First-principles data

the (11-20) EuPdP surface (P63/mmc) (8.2 Å slab) was studied in HSE06, where its max. atomic spin moment ms equals 6.885 μ_B.